Computed values

* monoclinic ZrO2, nearest-neighbor Hf_Zr–Sc_Zr pair: r2SCAN meta-GGA complex binding energy for Hf_Zr^0 + Sc_Zr^1- -> (Hf_Zr–Sc_Zr)^1- (isolated defects minus complex) 0.01 eV
* Pr2O2Se (P-3m1), (01-11)-oriented surface, terminated by O over Pr, from the bulk band edges: HSE06 hybrid DFT (remark: 4f levels left out) CBM depth below vacuum 2.22 eV
* L12 ScAl3, (111)-oriented surface, terminated by ScAl3 over ScAl3: r2SCAN meta-GGA azimuthally averaged tensile surface stress 1.4 N/m
* defect chalcopyrite ZnGa2S4 (I-4), S_Zn, optimal growth conditions for forming the defect: r2SCAN with HSE06 band edges (remark: further charges may be stable) E_form (EF at midgap) 1.93 eV
* double perovskite Sr2YNbO6, (001)-oriented surface, terminated by 2 O over YNb, from the bulk band edges: HSE06 hybrid DFT CBM depth below vacuum 1.69 eV
* Nb2RuPtSn2 (I-42d), (001) surface, ending in RuPt over Nb2Sn2, from the bulk band edges: r2SCAN meta-GGA IP 4.57 eV
* MoCoB (Pnma), dilute Y impurity: r2SCAN meta-GGA (remark: it replaces Mo) enthalpy of solution at saturation 2.61 eV, solute relaxation volume 8.4 Å³ per solute atom
* Cd2GeSiP4 (I-4), neutral P vacancy, P-rich: r2SCAN meta-GGA defect formation energy 2.54 eV